Calculated properties

Crystal, Case, Method, Remark, Isotropic ⁶⁹Ga hyperfine coupling a [MHz], Axial ⁶⁹Ga hyperfine coupling b (A∥ = a + 2b) [MHz]
alpha-gallium(III) nitride, "nitrogen-site sulfur complexed with a vacant gallium site (S(N)–Va(Ga)), charge -1, spin 1/2, about C1 symmetry, nucleus: Ga with 4 N at 1.92 to 1.95 Å, 1.94 Å from the atom with the most spin", HSE06, the isotropic part lacks core polarization, -96.9, 3.38
zincblende gallium(III) arsenide, "arsenic-site selenium complexed with a vacant gallium site (Se(As)–Va(Ga)), charge -1, spin 1/2, about Cs symmetry, nucleus: Ga with 4 As at 2.43 to 2.48 Å, 2.43 Å from the atom with the most spin, mean of 2 alike", r2SCAN on HSE06 geometries, "probably depends on the cell's size; rough, as it's sensitive to the k-mesh; the isotropic part lacks core polarization; in a test radical the isotropic part was over 25% off the all-electron value", -24.8, 1.84
monoclinic gallia, "gallium-site gold (Au(Ga)), charge +1, spin 1/2, on the Ga site with 6 O at a mean 2.00 Å, about C1 symmetry, nucleus: Ga with 6 O at 1.91 to 2.19 Å, 3.17 Å from the atom with the most spin", r2SCAN on HSE06 geometries, the isotropic part lacks core polarization; in a test radical the isotropic part was over 25% off the all-electron value, -23.2, 0.31